Simulation summary

## orthorhombic nickel rhodium arsenide NiRhAs [Pnma, orthorhombic]
r2SCAN results
Fermi-level density of states: 0.26 per eV per atom

## monoclinic Sr$_{8}$MgAg$_{2}$ intermetallic [C2/m, monoclinic]
r2SCAN results
Fermi-level density of states: 0.83 per eV per atom

## Ti6WFe5 [Immm]
r2SCAN results
Fermi-level density of states: 0.73 per eV per atom

## Ti5Zn2Ga [I4/mmm]
r2SCAN results
Fermi-level density of states: 0.64 per eV per atom

## monoclinic Nb$_{5}$Ru$_{6}$Ga intermetallic [C2/m, monoclinic]
r2SCAN results
Fermi-level density of states: 0.72 per eV per atom

## NbPt9In2 [P4/mmm]
r2SCAN results
Fermi-level density of states: 0.38 per eV per atom

## orthorhombic MgPt$_{4}$ intermetallic [Imma, orthorhombic]
r2SCAN results
Fermi-level density of states: 0.62 per eV per atom

## YPt2Ag [I4/mmm]
r2SCAN results
Fermi-level density of states: 0.28 per eV per atom

## tetragonal LaIrSn$_{5}$ intermetallic [P4/mmm, tetragonal]
r2SCAN results
Fermi-level density of states: 0.51 per eV per atom

## Ba2AgAu4Zn3 [P-4m2]
r2SCAN results
Fermi-level density of states: 0.41 per eV per atom

## monoclinic Ag$_{2}$Au$_{3}$Ga$_{2}$ intermetallic [C2/m, monoclinic]
r2SCAN results
Fermi-level density of states: 0.27 per eV per atom

## Ba3Ag3Zn8 [Immm]
r2SCAN results
Fermi-level density of states: 0.53 per eV per atom

## orthorhombic Ti$_{3}$B$_{3}$N [Cmcm, orthorhombic]
r2SCAN results
Fermi-level density of states: 0.28 per eV per atom

## tetragonal SrRh$_{2}$Sn$_{2}$ intermetallic [I4/mmm, tetragonal]
r2SCAN results
Fermi-level density of states: 0.33 per eV per atom

## Ta2Nb5Pt [I4/mmm]
r2SCAN results
Fermi-level density of states: 0.69 per eV per atom

## tetragonal Sc$_{6}$RhAg intermetallic [I4/mmm, tetragonal]
r2SCAN results
Fermi-level density of states: 0.59 per eV per atom

## tetragonal YPtAu$_{2}$ intermetallic [I$\bar{4}$m2, tetragonal]
r2SCAN results
Fermi-level density of states: 0.27 per eV per atom

## tetragonal CaPd$_{2}$Zn$_{2}$ intermetallic [I4/mmm, tetragonal]
r2SCAN results
Fermi-level density of states: 0.40 per eV per atom

## LaRhPd2Al4 [R-3m]
r2SCAN results
Fermi-level density of states: 0.42 per eV per atom

## monoclinic vanadium nickel arsenide V$_{3}$Ni$_{4}$As$_{4}$ [Pm, monoclinic]
r2SCAN results
Fermi-level density of states: 0.45 per eV per atom

## BaAg2Sn2 [C2/m]
r2SCAN results
Fermi-level density of states: 0.35 per eV per atom

## orthorhombic Ag$_{4}$InGa intermetallic [Cmcm, orthorhombic]
r2SCAN results
Fermi-level density of states: 0.21 per eV per atom

## La6Te3SeS2 [C2/m]
r²SCAN+rVV10 results
Fermi-level density of states: 0.34 per eV per atom

## trigonal Rh$_{2}$Cu intermetallic [P$\bar{3}$m1, trigonal]
r2SCAN results
Fermi-level density of states: 1.00 per eV per atom

## orthorhombic cesium lithium americium oxide CsLiAm$_{2}$O$_{4}$ [Cmcm, orthorhombic]
r2SCAN results
Fermi-level density of states: 0.24 per eV per atom

## MnCo3P4 [Pm]
r2SCAN results
Fermi-level density of states: 0.19 per eV per atom

## monoclinic CaAuGaAl intermetallic [C2/m, monoclinic]
r2SCAN results
Fermi-level density of states: 0.27 per eV per atom

## orthorhombic barium bismuth zinc sulfide Ba$_{2}$BiZnS$_{5}$ [Cmc2$_{1}$, orthorhombic]
r²SCAN+rVV10 results
Fermi-level density of states: 0.56 per eV per atom

## Nb2TeSe3 [P3m1]
r²SCAN+rVV10 results
Fermi-level density of states: 0.37 per eV per atom

## RhTiTe4 [C2/m]
r²SCAN+rVV10 results
Fermi-level density of states: 0.38 per eV per atom

## Y7Rh2Te2 [Imm2]
r2SCAN results
Fermi-level density of states: 0.66 per eV per atom

## Zr2MnPd [P4/mmm]
r2SCAN results
Fermi-level density of states: 0.60 per eV per atom